Task: estimate the harmonic transition-state theory on rev-vdW-DF2 result for the reaction Ru(PhEt)* + O* → Ru(cyclo[C(CHCH3)CHCHCHCHCH])* + OH* on Ru(10-11) (PhEt: ethylbenzene) (remark: this method missed its lab check on barriers; an adsorbate's ring lies on the surface, and has nearly left its metal; the barrier may be too low, as DFT didn't follow the whole path).
Answer: log10 k$_b$ (s⁻¹ per site, unit coverages) at 300 °C 0.6